Computed values

compound & case & functional & remark & stable charge with the Fermi level at the VBM of Si [e] & stable charge with the Fermi level at the CBM of Si [e] \\
\hline
regular Si-Si bond with added Cl near the interface of nitrided SiO$_{2}$ on Si(001) & 1.2 Å into the Si from interface 1 & HSE & one site in one model; shallow levels aren't counted & 1 & -1 \\